Na4FeO3 (Cc)
functional: PBE+U
largest spin moment on one atom: 3.690 μB

CoCaP2O7 (P-1, no. 2)
functional: PBE+U
largest spin moment on one atom: 2.760 μB

Al3Fe2Ru2C2 (P4/mmm, no. 123)
functional: DFT (PBE)
largest spin moment on one atom: 0.690 μB

RbCoF4 (Amm2)
functional: PBE+U
largest spin moment on one atom: 3.270 μB

Sr3CuVO6 (R-3c)
functional: PBE+U
largest spin moment on one atom: 0.000 μB

MnCuBaF6 (P-31c, no. 163)
functional: r2SCAN meta-GGA
largest spin moment on one atom: 4.510 μB

rocksalt NiO, +2% biaxial strain parallel to (001)
functional: r2SCAN meta-GGA
remark: not the ground state
largest spin moment on one atom: 1.696 μB
expt.: unstrained NiO (rock salt, Fm-3m): ordered moment = 2 μB (for Ni)

CsCl-type ZrCu
functional: r2SCAN meta-GGA
remark: doubtful
largest spin moment on one atom: 0.000 μB